Simulation summary

thallium(I) oxide in R3̄m, CB electrons by r2SCAN + SOC (remark: The undoped crystal's own electrons and holes change the coefficient by 10 μV/K or more up to 10¹⁸ per cm³ at 600 K and up to 10¹⁹ at 900 K, and the second set's often at heavier doping and lower temperature too. Those values hang on the gap, and on giving electrons and holes the same relaxation time. r2SCAN usually makes a gap too narrow. HSE06 gives these bands a gap of 0.89 eV) → Seebeck coefficient at 300 K and a carrier concentration of 1e+18 cm⁻³ -451 uV/K, Seebeck coefficient at 300 K and a carrier concentration of 1e+19 cm⁻³ -256 uV/K, Seebeck coefficient at 300 K and a carrier concentration of 1e+20 cm⁻³ -94 uV/K, Seebeck coefficient at 300 K and a carrier concentration of 1e+21 cm⁻³ -29 uV/K